DFT results

r2SCAN meta-GGA run on CaRu2Si (Pnma, No. 62) finished: ΔH_f = -0.23 eV atom⁻¹
r2SCAN+rVV10 run on Ag2AsIn (Amm2, No. 38) finished: net magnetic moment μ = 0.00 μ_B/atom
r2SCAN meta-GGA run on CuO4Sc2 (P2_1/c, No. 14) finished: ΔH_f = -2.92 eV atom⁻¹
r2SCANh run on O6Rh2W (Pnma, No. 62) finished: calculated lowest direct bandgap = 2.08 eV, calculated SOC-corrected band gap = 1.85 eV, density = 7.66 g/cm³, decomposition energy (negative if stable) = 74 meV per atom